Simulation summary

* YMnIn (space group P3m1): r2SCAN largest atom-resolved magnetic moment 4.01 μ_B, magnetization 0.00 T, magnitude of the spin polarisation of the Fermi-level density of states 5 %, magnetic energy difference ΔE = E$_{other}$ − E$_{FM}$ (lowest-energy other order) -115 meV per magnetic atom
* BiBr$_3$Li$_4$S$_2$ (space group R-3m): HSE06 computed smallest valence-to-conduction band separation at the same k-point 2.66 eV